| formula | space group | case | method | remark | result | measured |
|---|---|---|---|---|---|---|
| L11 PtCu | - | gold dopant on a platinum site, 1/16 substitution | PBEsol | doubtful | substitution energy 0.40 eV | - |
| TaRhNiCu | I-4m2 | (100) surface, 7.6 Å film | rMS-RPBEl | - | work function 4.45 eV | - |
| tetragonal Sc5Ru4Rh | P4/mmm, #123 | - | PET-OMat-S (machine-learned potential) | - | volume 16.6 Å³/atom | - |
| rhombohedral NaBiZr2O6 | R3, #146 | nitrogen dopant on an oxygen site (4-fold site), 1/18 substitution | LDA | doubtful: it includes the strain energy of another functional's geometry | substitution energy 5.49 eV | - |
| tetragonal TaMo2B2(100) slab | P4/mbm, #127 | film thickness 12.1 Å | LDA | - | work function 4.71 eV | - |
| tetragonal NbCuAl2 | P4/mmm, #123 | cobalt dopant on a copper site, 1/8 substitution | optB88-vdW | doubtful: it includes the strain energy of another functional's geometry | substitution energy 0.21 eV | - |
| La2HfRuAs2O2 | P-4m2 | - | PBEsol | - | calculated band gap 0.00 eV | - |
| monoclinic gallium(II) iodide (GaI2) | C2, #5 | (100) surface plane, film thickness 16.5 Å | rMS-RPBEl | - | calculated band gap 2.77 eV | - |
| monoclinic GeSi5C5Sn | Pm, #6 | - | r2SCAN+SOC | - | density of states within about 0.4 eV of the Fermi level 0.072 states/eV per atom | - |
| orthorhombic PbHg4Se5(100) slab | Imm2, #44 | film thickness 4.4 Å | HISS | - | ionization energy 6.25 eV | - |
| rhombohedral Au6CuSn12 | R-3, #148 | - | PBEsol | without LO-TO splitting | top optical phonon 192 cm-1 | - |
| tetragonal germanium diselenide (GeSe2) | I-42d, #122 | tungsten dopant on a germanium site, 1/10 substitution | r2SCAN+D3(BJ) | - | calculated gap between filled and empty levels 0.675 eV | - |
| tetragonal InSn(110) slab | I41/amd, #141 | film thickness 3.4 Å | r²SCAN | - | calculated band gap 0.00 eV | bulk InSn (phase not stated): band gap = 0 eV (a metal, no gap) |
| orthorhombic TiV5 | Cmmm, #65 | - | PBEsol | - | density of states within about 0.2 eV of the Fermi level 1.717 states/eV per atom | - |
| trigonal ordered Hf0.5Zr0.5SeTe | P-3m1, #164 | bismuth dopant on a selenium site (next to 3 Hf), 1/16 substitution | HSE06+D3(BJ) | doubtful: it includes the strain energy of another functional's geometry | substitution energy 2.77 eV | - |
| monoclinic ordered CaAgTeI0.25Cl0.75 | Cm, #8 | - | LDA | doubtful: it includes the strain energy of another functional's geometry | energy of formation -1.35 eV/atom | - |